Computed values

L12 trinickel aluminide, +1% biaxial strain in the (001) plane by EAM (force field) => mean atomic volume 11.0 Å^3/atom
Sc4IrNi2Zn (R-3m), -0.5% uniaxial strain along [1-100] by r2SCAN => mean atomic volume 16.6 Å^3/atom
MgNi2Al (P63/mmc) by HSE06 => mean atomic volume 13.8 Å^3/atom
ordered Ta1.5Nb0.5O5 (P1), -1.5% uniaxial strain along [100] by PET-OMat-S+D3(BJ) (machine-learned potential) => mean atomic volume 12.1 Å^3/atom
alpha-elemental nitrogen (Pa-3) by rVV10 => mean atomic volume 20.3 Å^3/atom
SnTlFe6 (P4/mmm), spins alternating (100) planes by r2SCAN (remark: doubtful) => mean atomic volume 14.6 Å^3/atom
AlScYLaO6 (R3), -1% uniaxial strain along [11-20] by LDA => mean atomic volume 11.9 Å^3/atom
oxygen (Cmcm) by rev-vdW-DF2 => mean atomic volume 12.2 Å^3/atom